According to r²SCAN molecular dynamics, the recoil ejection of N from the surface of AlN(10-10), with one OH on each top Al and one H on each top N (kick along the outward normal to the N atom, which has 4 N-Al bonds to the surface and lies 3.08 Å below the highest atom, 0.93 nm² cell at 0 K) (remark: not checked against measurements) has an outward kinetic energy left to the N once it has escaped (estimated after a recoil of 19.19 eV) of 1.67 eV and an outward kinetic energy left to the N once it has escaped (estimated after a recoil of 20.95 eV) of 3.34 eV.

According to r²SCAN molecular dynamics, the recoil ejection of N from the surface of GaN(0001), with H on three in four of the top Ga atoms (nitrogen at a depth of 2.31 Å from the slab's highest atom, attached through 4 N–Ga bonds, recoiling perpendicularly outward, 0 K, 1.05 nm² cell) (remark: not checked against measurements) has an outward kinetic energy left to the N once it has escaped (estimated after a recoil of 11.93 eV) of 0.14 eV.